[r²SCAN] Rh (rhodium metal) (Fm3̄m, No. 225), under a constant hydrostatic pressure of 8 GPa, in shear on (111) along [11-2], other stresses relaxed, stress and strain counted from the hydrostatic state: strain enthalpy (at 17.5% shear strain) = 140.0 meV/atom
[optB88-vdW//rev-vdW-DF2] surface reaction Sc(CH₃CH(CH₂)CH₃)Cl₂(ads) → ScCl₂(ads) + CH₃CH(CH₂)CH₃(ads) on Al₃Sc(111) with mixed Al/Sc termination (remark: the same calculation in rev-vdW-DF2 missed its lab check; an earlier saddle may be higher): activation barrier from the adsorbed reactant = 0.26 eV
[RPBE on rescaled r2SCAN geometries] NiAl (nickel monoaluminide) (Pm3̄m, No. 221), free-standing 0.74 nm thick (111) film, 9 atomic layers, both faces Al-terminated, with 7.1 O atoms/nm² adsorbed in an ordered layer on the top face: density of states at the Fermi level (per atom of the conductor) = 0.342 states/(eV atom)
[ωB97M-V/SMD//B3LYP-D4] third intermediate in the aqueous cleavage of the Si-N bond of Si(NHSiH3)F2-NHSiH3 (a cluster model of silicon nitride) by water, 3 further explicit waters, in pure water, associative path; at this point: adduct: Si-N Wiberg bond order (bond to the leaving group) = 0.40, intrinsic atomic orbital charge on the central Si = 1.90 e, intrinsic atomic orbital charge on the leaving N = -0.94 e, Si-O Wiberg bond order (new bond) = 0.71
[LAK on r2SCAN geometries] amorphous In-Ga-Zn oxide (In:Ga:Zn = 3:1:1), O atom (bonded to 3 In; 2.07 Å from the defect) at interstitial H (charge +1; as a hydroxyl; nearest metals In at 2.6 Å, In at 2.7 Å, Zn at 2.9 Å, In at 2.9 Å and In at 3.1 Å) (remark: such values missed their lab check; a learned potential made the glass): quadrupole coupling C_Q of ¹⁷O = 4.95 MHz
[HSE06] N on O's site in amorphous In-Ga-Zn oxide (In:Ga:Zn = 10:1:1), at an O site originally bonded to Ga at 1.86 Å, In at 2.18 Å, In at 2.24 Å, In at 2.28 Å (remark: a learned potential made the glass; not checked against measurements, and a related check on crystals missed; one site in one model): transition level above valence band (+1/-1) = 1.25 eV
[r2SCAN ΔSCF] amorphous In-Ga-Zn oxide (In:Ga:Zn = 2:2:1), Zn atom (neighbours O at 1.89 and 1.97 Å; H at 1.59 Å; nearest metal Ga at 3.01 Å; 1.59 Å from the defect) at interstitial H (charge -1; as H on metal; nearest metals Zn at 1.6 Å, In at 2.3 Å, In at 2.6 Å, Ga at 3.4 Å and In at 3.6 Å) (remark: not checked against measurements; a learned potential made the glass; usually not the lowest form at this charge; without the cell's charged background, about 0.2 eV higher per unit of positive charge): core-level Zn 2p binding-energy shift (relative to its element's mean in the defect-free film) = 0.72 eV
[RPBE//rev-vdW-DF2] CN on Si-terminated t-WSi₂(112), 1.24 nm² cell (remark: not checked against measurements; the surface itself rearranges; lies above a mixture of thinner and denser layers in rev-vdW-DF2): mean formation energy per adsorbate (6.4 per nm², against CH4(g), NH3(g) and H2(g)) = 3.11 eV, mean formation energy per adsorbate (8.0 per nm², against CH4(g), NH3(g) and H2(g)) = 3.17 eV